Computed values

ZnF* + * → Zn* + F* on Ru(0001), with * a surface site / RPBE//rev-vdW-DF2 / activation barrier from the adsorbed reactant 0.66 eV
surface reaction NH₃* + O* → NH₂* + OH* on the Si-terminated (112) surface of tetragonal MoSi₂ / rev-vdW-DF2 (remark: this method missed its lab check; the surface itself rearranges; the barrier may be too low, as DFT didn't follow the whole path; a lower minimum lies just before the saddle) / activation barrier from the separately adsorbed reactants 0.20 eV
homogeneous gas reaction WOF₄ + CH₃OH → W(CH₃O)(OH)F₄ (addition route) / ωB97M-V//ωB97X-D3(BJ) (remark: not checked against measurements) / reaction enthalpy at 298 K -53.0 kJ/mol / Gibbs energy of reaction at 100 °C and 1 bar 2.3 kJ/mol / Gibbs energy of reaction at 200 °C and 1 bar 17.5 kJ/mol / Gibbs energy of reaction at 300 °C and 1 bar 32.5 kJ/mol / Gibbs energy of reaction at 400 °C and 1 bar 47.3 kJ/mol
cubic Mo₃Si (trimolybdenum silicide) [Pm-3n, No. 223], F interstitial, P_HF = P_H₂ = 1 bar, solid solution only, compounds not considered / r2SCAN+rVV10 on rescaled r2SCAN geometries (remark: not checked against measurements) / log10 of the solubility in F atoms per host atom (100 °C) -67.6 / log10 of the solubility in F atoms per host atom (400 °C) -39.4 / log10 of the solubility in F atoms per host atom (800 °C) -26.1
(In, Lu)-codoped w-AlN with In on 8.33% and Lu on 8.33% of cation sites, zero pressure, one Al₄₀In₄Lu₄N₄₈ SQS / r2SCAN+rVV10 / static permittivity perpendicular to c (at fixed strain) 8.51 / static permittivity along c (at fixed strain) 10.17
C [Fd-3m], interstitial C, charge +1, spin 1/2, about D2 symmetry, nucleus: C with 4 C at 1.50 to 1.55 Å, 3.53 Å from the atom with the most spin, mean of 4 alike / r2SCAN on HSE06 geometries / net spin on the atom (in its Voronoi cell) 0.009 electrons
SiCl4 adsorbed on α-cristobalite SiO2(101) with 4.9 Si-CH3 per nm², coverage 0.61 per nm², intact / RPBE-D3//r2SCAN+rVV10 (remark: not checked against measurements) / adsorption energy (negative if bound) -0.31 eV
diamond-cubic Ge [Fd-3m], vacancy of Ge next to a vacancy of Ge, at the measured lattice, charge -1, spin 1/2, about Cs symmetry, nucleus: Ge with 3 Ge at 2.47 to 2.49 Å, 4.39 Å from the atom with the most spin / HSE06 hybrid DFT (remark: this charge is never the stable one; may be spin-contaminated; the isotropic part lacks core polarization) / isotropic ⁷³Ge hyperfine coupling a 123 MHz / axial ⁷³Ge hyperfine coupling b (A∥ = a + 2b) 8.98 MHz
gas-phase dissociative electron attachment e⁻ + ZrCl(OMe)2 → ZrCl(OMe)⁻ + OCH3 / PBE0-D3(BJ)//ωB97X-D3(BJ) (remark: not checked against measurements) / thermochemical threshold energy at 0 K 4.14 eV
wurtzite-structure GaN with 33.3% of its cation sites occupied by Sc, (0001)-oriented film at 0% biaxial strain, single Ga₃₂Sc₁₆N₄₈ special quasirandom structure / r2SCAN meta-GGA (remark: not checked against measurements) / lattice constant a 3.304 Å / lattice constant c 5.207 Å
elementary step Al(C₂H₅)₃F* + * → Al(C₂H₅)₃* + F* on RuAl(100) with Al termination / RPBE//rev-vdW-DF2 (remark: this method puts whole depositions too far uphill) / reaction energy (each species adsorbed separately) 0.29 eV
amorphous In-Ga-Zn oxide (In:Ga:Zn = 1:2:1), O atom (bonded to 1 In, 1 Ga and 1 Zn; 2.95 Å from the defect) at an O vacancy holding one H (charge +1; as H on metal; the missing O was bonded to 1 In, 2 Ga and 1 Zn; nearest metals Ga at 1.8 Å, Ga at 2.1 Å, In at 2.2 Å, Zn at 2.4 Å and Zn at 3.6 Å) / HSE06 on r2SCAN geometries (remark: such values missed their lab check; a learned potential made the glass) / quadrupole coupling C_Q of ¹⁷O 4.62 MHz
electron-induced dipolar dissociation of gaseous Ta(NH₂)₃ into Ta(NH₂)₂⁺ and NH₂⁻ / CCSD(T)//ωB97X-D3(BJ) (remark: not checked against measurements; a ground state's spin is unsure) / thermochemical threshold energy at 0 K 10.09 eV
cubic Ir (iridium) [Fm-3m, No. 225], C-O pair, with C interstitial and O substituting off-center for Ir,, 108-atom host supercell / r2SCAN meta-GGA (remark: not checked against measurements; may include binding to the vacancy beside O; the interaction reaches far, so further shells and periodic images may matter; only an order of magnitude, with no vibrational entropy) / log10 of the equilibrium pairing constant (the pairs' concentration over the product of the lone atoms', all per host atom, in dilute solution at 100 °C) 16.7 / log10 of the equilibrium pairing constant (the pairs' concentration over the product of the lone atoms', all per host atom, in dilute solution at 400 °C) 9.5
aqueous cleavage of the In-O bond of In(OH)2(H2O)-OZn(OH)(H2O)2 (a cluster model of an oxide of In, Ga, Zn or Sn, such as IGZO or ITO) by HF2⁻, with 3 extra explicit water molecules and 1 M etchant, route where the new group first attaches to the metal / ωB97M-V/SMD//B3LYP-D4 (remark: this method missed its lab check; includes the metal's uptake of water; the metal may hold too few waters; forms with a further bridge, which can be much lower, were left out) / electronic energy of the third intermediate relative to the separated reactants (with the bond whole and a new group other than water on the metal) -97.5 kJ/mol / electronic energy of the fourth transition state relative to the separated reactants (In-O breaks) -85.7 kJ/mol / electronic energy of the product complex relative to the separated reactants -104.3 kJ/mol
cleavage of the Si–Si bond in the Si cluster model Si(OH)₂F-SiH₃ by aqueous HF₂⁻, 3 extra explicit H2O, [etchant] = 1 M, associative pathway / PBE0-D3(BJ)/SMD//B3LYP-D4 (remark: this method missed its lab check; the change with temperature is unreliable) / log10 of the Eyring rate per bond in s⁻¹ (80 °C, 1 mol/L of etchant) 1.5
elementary step Al(C₂H₅)F₂* → AlF₂* + C₂H₅* on RhAl(110) with mixed Al/Rh termination / rev-vdW-DF2 / Al-C distance in the transition state (breaking bond) 2.41 Å / magnitude of the transition state's imaginary frequency (rigid slab) 56 cm-1 / net Bader charge on the adsorbate in the transition state -0.30 e / zero-point correction to the forward barrier -0.06 eV
4H-silicon carbide [P6₃mc, No. 186], vacancy–C defect pair (V(Si)–C(Si)), 4H phase, net charge -2, total spin 1, silicon h site and silicon k site, approximate point group C1 / HSE06 hybrid DFT / net spin on all the C atoms 1.94 electrons / net spin on all the Si atoms 0.06 electrons
Sn impurity at the Sigma 3 (111) symmetric tilt boundary about [1-10] in bcc Mo, solute coverage of one atom per 0.69 nm² / GGA-PBEsol (remark: only its sign in r2SCAN was checked against measurements) / Rice-Wang change in the work of separation per solute atom (negative if embrittling) (solute at its most stable site on either fracture surface) -1.44 eV
monoclinic InGaZnO₄ (IGZO) [P2/m, No. 10], vacancy–Al defect pair (V(Zn)–Al(Zn)), Ga and Zn ordered in rows, charge -1, atom: O with 1 Al at 1.82 Å and 2 Ga at 1.93 to 1.94 Å, 1.8 Å from the defect / r2SCAN meta-GGA / Bader charge of O (ground state) -1.42 e / change in the Bader charge of O (from the perfect crystal) -0.12 e
the reaction Rh(Me-amd)(CO)2* + O* → Rh(CH3NC(CH3)NCH2)(CO)2* + OH* on Rh(111), Me-amd: N,N'-dimethylacetamidinate / rev-vdW-DF2 / C-H distance in the transition state (breaking bond) 1.39 Å / H-O distance in the transition state (forming bond) 1.21 Å / magnitude of the transition state's imaginary frequency (rigid slab) 1399 cm-1 / net Bader charge on the adsorbate in the transition state -0.92 e / zero-point correction to the forward barrier -0.15 eV
amorphous Si3N4 with 4.3 NH2 and 4.3 NH per nm², H2 adsorbed on a full inhibitor layer of butanoic acid (bound by nPrCOOH + NH2* → C4H7O2* + NH3; 4.3 per nm²), 1.16 nm² cell, gas at 10 Pa / transition-state theory on ωB97M-V//r2SCAN+rVV10 (remark: r2SCAN+rVV10 missed its lab check on layers' densities and losses; one patch of a glass that a learned potential made; the slab has a lower form) / log10 of the equilibrium fractional coverage by the intact molecule, ignoring reactions (250 °C) -7.5
amorphous In-Ga oxide (In:Ga = 3:1), O atom (bonded to 3 In at 2.04 Å), defect-free, quenched sample 1 / LAK on r2SCAN geometries (remark: such values missed their lab check; a learned potential made the glass) / quadrupole coupling C_Q of ¹⁷O 4.36 MHz
CoSi₂(111) (bare, Si-Co-Si termination), surface Co atom (bonded to 7 Si, and to Al of the adsorbate; 0.6 Å below the adsorbate-free surface's top heavy atom; one of 3 alike) beside reacted AlEt3 (split into C2H5Al (on Co and Si) and 2 × C2H5 (on Si)), adsorbed at an areal density of 0.91/nm² / PBEsol ΔSCF on r2SCAN+rVV10 geometries (remark: its lab check passed, but had no case like this; other products may be lower) / core-level Co 2p3/2 binding-energy shift (relative to the substrate's own line) -0.31 eV
AlH2(MeCp) adsorbed on Al/Sc-terminated Al3Sc(111) / rev-vdW-DF2 (remark: some starts fell apart, so it may be short-lived) / longest Al-H bond length within the adsorbate 1.81 Å
a shorted capacitor of polar (Pca21) Hf0.5Zr0.5O2 (001) between Ti-ended TiN(111) electrodes, 6 cation planes thick, ordered alloy, rock-salt TiN strained to fit the film, abrupt single-domain model, polarization counted from cubic fluorite, at the interface that the polarization points away from / r2SCAN+rVV10 (remark: not checked against measurements; the film became distorted at an interface) / areal density of contacts from the film's Hf to the electrode's Ti 12.6 per nm² / shortest length of contacts from the film's Hf to the electrode's Ti 2.90 Å / mean length of contacts from the film's Hf to the electrode's Ti 3.39 Å
gas-phase dissociative electron attachment e⁻ + SeH(OMe) → SeH + OCH3⁻ / ωB97M-V//ωB97X-D3(BJ) (remark: not checked against measurements) / thermochemical threshold energy at 0 K 0.60 eV
an isolated pair of neutral Ca and Ga atoms, lowest electronic state found, classical scattering by the repulsive part of the potential, by centre-of-mass energy / scalar-relativistic MP2 (remark: not checked against measurements) / momentum-transfer cross section (at 100 eV) 3.70 Å² / momentum-transfer cross section (at 300 eV) 2.12 Å² / momentum-transfer cross section (at 1000 eV) 1.06 Å² / momentum-transfer cross section (at 3000 eV) 0.533 Å²
(110) surface of silicon with every outermost atom terminated by a single hydrogen atom, etch step (*Si)SiF3 + HF(g) + HF(g) → *SiH + HF(g) + SiF4(g) (HF breaking the last Si-Si back bond, with a second HF as the proton's relay; once the site has reacted with 2 HF), lateral cell size: 1.25 nm² / HSE06-D3(BJ)//r2SCAN+rVV10 with a CCSD(T) cluster correction (remark: r2SCAN+rVV10 missed its lab check on barriers) / activation barrier (from the adsorbed state) 2.16 eV / transition-state energy (relative to the separated reactants) 1.64 eV
m-hafnium oxide, Li at the Hf position, charge -2, spin 1/2, about C1 symmetry, nucleus: O with 2 Hf at 2.14 to 2.21 Å and 1 Li at 2.18 Å, with the most spin / HSE06 hybrid DFT (remark: this charge is never the stable one) / principal ¹⁷O hyperfine value (smallest in size) 87.6 MHz / principal ¹⁷O hyperfine value (middle in size) 88.3 MHz / principal ¹⁷O hyperfine value (largest in size) -301 MHz / core-polarization part of the isotropic ¹⁷O hyperfine coupling 110 MHz
gas-phase electron-impact dissociative ionization Mo(OH)₂ + e⁻ → OH⁺ + Mo(OH) + 2e⁻ / r2SCAN-D4//ωB97X-D3(BJ) (remark: not checked against measurements) / thermochemical threshold energy at 0 K 17.19 eV
Cu_5 on O-terminated TiN(111), O filling every site of the next N layer, without surface reaction / RPBE (remark: the same calculation in r2SCAN+rVV10 missed its lab check; an idealized termination; the flat form isn't level) / energy of the heaped or upright form less the flat-lying form -0.34 eV